## Cs₃RbCu₂AsP (space group Pm, #6)
HSE06 hybrid DFT results
remark: doubtful: it includes the strain energy of another functional's geometry
energy of mixing from Cs3RbCu2As2 and Cs3RbCu2P2 in the Pm structure: -2.015 meV/atom